Simulation summary

With GGA-PBEsol, we obtain for the (1 0 0) Si3CGe2 surface (Imm2) (5.4 Å film) a DOS near EF (about ±0.2 eV) of 0.391 states/eV per atom.
Calculations on the (11-20) NbTaCN surface (P3m1) (4.5 Å film) with GGA-PBE yield a DOS near EF (about ±0.2 eV) of 0.709 states/eV per atom.
Calculations on the (0001) AlMoSi surface (P3212) (11.0 Å film) with DFT-LDA yield a DOS near EF (about ±0.2 eV) of 0.656 states/eV per atom.
Calculations on ZrTi2O (Cmmm) with r²SCAN yield a DOS near EF (about ±0.2 eV) of 0.574 states/eV per atom and an average vF of 3.130 10⁵ m/s.
With rev-vdW-DF2, we obtain for a freestanding sheet of ReMoS3Se (Pm) (3 layers) a DOS near EF (about ±0.2 eV) of 0.531 states/eV per atom.
With DFT-LDA, we obtain for the (11-20) PdFe surface (R-3m) (9.3 Å film) a DOS near EF (about ±0.2 eV) of 0.881 states/eV per atom, a spin polarization near the Fermi level of -65.96 % and a largest on-site spin moment of 3.113 μ_B.
With AM05, we obtain for the (100) surface of CoCu (C2/m) (16.2 Å film) a DOS near EF (about ±0.2 eV) of 0.914 states/eV per atom, a spin polarization near the Fermi level of -59.94 % and a largest on-site spin moment of 1.601 μ_B.
Calculations on the (11-20) MoTiN surface (P3m1) (6.0 Å film) with GGA-PBEsol yield a DOS near EF (about ±0.2 eV) of 0.672 states/eV per atom.
With GGA-PBEsol, we obtain for the (1 1 1) NiAs2 surface (Fm-3m) (16.7 Å film) a DOS near EF (about ±0.2 eV) of 0.406 states/eV per atom.
With r2SCAN+rVV10, we obtain for the (110) surface of GdC2 (I4/mmm) (5.2 Å film) (remark: not the ground state) a DOS near EF (about ±0.2 eV) of 0.272 states/eV per atom, a spin polarization near the Fermi level of 2.46 % and a largest on-site spin moment of 6.772 μ_B.
With GGA-PBE, we obtain for the (1 1 0) CoFe2 surface (Cmme) (3.5 Å film) a DOS near EF (about ±0.2 eV) of 0.968 states/eV per atom, a spin polarization near the Fermi level of -64.53 % and a largest on-site spin moment of 2.777 μ_B.
Calculations on the (1 0 1) Tl2Au surface (I4/mcm) (11.4 Å film) with optB88-vdW (remark: doubtful) yield a DOS near EF (about ±0.2 eV) of 0.367 states/eV per atom.